First-principles data

Formula, System, Functional, Remark, Bader charge of As (ground state) [e], "Bader charge of As (with the core hole, counting its charge) [e]"
"bare, unpassivated (110) InAs", "surface As atom (bonded to H and 3 In; 0.4 Å below the adsorbate-free surface's top heavy atom) beside the adsorbed product of the step H2O → OH* + H* (H2O dissociates at a bond to H), coverage = 0.64/nm2", r2SCAN on r2SCAN+rVV10 geometries, the product may have lower forms, -0.34, -0.39